Calculated properties

compound, space group, system, method, remark, result
HfOS, "P2_13, #198", "gap: HSE06, wavelength: 193, period: 100, width: 30, height: 150", an index that was given by hand, with an index that was given by hand, WGP extinction ratio at 193 nm 37.3 dB; wire-grid polarizer transmittance at 193 nm 23 %; real part of the film's complex refractive index at 193 nm 2.53; extinction coefficient k of the film at 193 nm 1.19
perovskite TbMnO3, -, -, "Meep, on r2SCAN with the gap of HSE06", -, WGP extinction ratio at 193 nm 23.7 dB; wire-grid polarizer transmittance at 193 nm 32 %
Mn6Fe7, "R-3m, #166", -, "Meep, on r2SCAN", -, WGP extinction ratio at 193 nm 12.2 dB; wire-grid polarizer transmittance at 193 nm 27 %
Co5Ga6, Immm, "gap: HSE06, wavelength: 193, period: 100, width: 30, height: 150", "Meep, on r2SCAN", -, WGP extinction ratio at 193 nm 25.2 dB; wire-grid polarizer transmittance at 193 nm 35 %
La9Pb3C2, "P-3m1, #164", -, "Meep, on r2SCAN", -, WGP extinction ratio at 193 nm 6.0 dB; wire-grid polarizer transmittance at 193 nm 25 %
ullmannite-type PdSbS, -, "gap: HSE06, wavelength: 193, period: 100, width: 30, height: 150", "Meep, on PBEsol", -, WGP extinction ratio at 193 nm 22.3 dB; wire-grid polarizer transmittance at 193 nm 28 %
LaCu3Fe4O12, Im-3, -, "Meep, on r2SCAN", -, WGP extinction ratio at 193 nm 12.4 dB; wire-grid polarizer transmittance at 193 nm 37 %
La2MgO4, Cmce, "gap: G0W0, wavelength: 193, period: 100, width: 30, height: 150", "Meep, on r2SCAN with the gap of G0W0@r2SCAN", -, WGP extinction ratio at 193 nm 0.9 dB; wire-grid polarizer transmittance at 193 nm 90 %
LuPdP, "Pnma, #62", -, "Meep, on r2SCAN+rVV10", -, WGP extinction ratio at 193 nm 27.6 dB; wire-grid polarizer transmittance at 193 nm 28 %
AlV3O6, C2, "gap: own, wavelength: 193, period: 100, width: 30, height: 150", "Meep, on r2SCAN+U", -, WGP extinction ratio at 193 nm 24.1 dB; wire-grid polarizer transmittance at 193 nm 27 %
rock-salt HfC, -, -, "Meep, on r2SCAN", -, WGP extinction ratio at 193 nm 28.9 dB; wire-grid polarizer transmittance at 193 nm 27 %
Bi3TeSe6, "P2_1/m, #11", -, "Meep, on r2SCAN+rVV10", -, WGP extinction ratio at 193 nm 9.0 dB; wire-grid polarizer transmittance at 193 nm 23 %
Fe7Ni5, "Cmmm, #65", -, "Meep, on r2SCAN", -, WGP extinction ratio at 193 nm 10.3 dB; wire-grid polarizer transmittance at 193 nm 24 %
NaNi2Ge, "P6_3/mmc, #194", -, "Meep, on r2SCAN", -, WGP extinction ratio at 193 nm 18.5 dB; wire-grid polarizer transmittance at 193 nm 27 %
MnFe5, "Amm2, #38", -, "Meep, on r2SCAN", -, WGP extinction ratio at 193 nm 8.6 dB; wire-grid polarizer transmittance at 193 nm 22 %
NdGeF, Cmcm, -, "Meep, on r2SCAN", -, WGP extinction ratio at 193 nm 16.2 dB; wire-grid polarizer transmittance at 193 nm 28 %
Tb3CuO6, "P-1, #2", -, "Meep, on r2SCAN+U with the gap of HSE06", -, WGP extinction ratio at 193 nm 4.2 dB; wire-grid polarizer transmittance at 193 nm 72 %
La4GeSbTe2, P2/m, -, "Meep, on r2SCAN+rVV10", -, WGP extinction ratio at 193 nm 19.8 dB; wire-grid polarizer transmittance at 193 nm 30 %
La8Co3, "R-3, #148", -, "Meep, on r2SCAN", -, WGP extinction ratio at 193 nm 7.0 dB; wire-grid polarizer transmittance at 193 nm 24 %
CsMo3Se3, "P6_3/m, #176", -, "Meep, on r2SCAN+rVV10", -, WGP extinction ratio at 193 nm 19.9 dB; wire-grid polarizer transmittance at 193 nm 28 %
Li2AuGa, "F-43m, #216", -, "Meep, on r2SCAN", -, WGP extinction ratio at 193 nm 10.6 dB; wire-grid polarizer transmittance at 193 nm 26 %
NaSrGaF6, "P2_12_12_1, #19", -, "Meep, on r2SCAN with the gap of HSE06", -, WGP extinction ratio at 193 nm 0.0 dB; wire-grid polarizer transmittance at 193 nm 97 %
GeSb4S7, "P-3m1, #164", -, "Meep, on r2SCAN with the gap of HSE06", -, WGP extinction ratio at 193 nm 12.8 dB; wire-grid polarizer transmittance at 193 nm 26 %
ordered Ga0.75Al0.25P, "P-43m, #215", "gap: G0W0, wavelength: 193, period: 100, width: 30, height: 150", "Meep, on r2SCAN+rVV10 with the gap of G0W0@r2SCAN", -, WGP extinction ratio at 193 nm 24.7 dB; wire-grid polarizer transmittance at 193 nm 37 %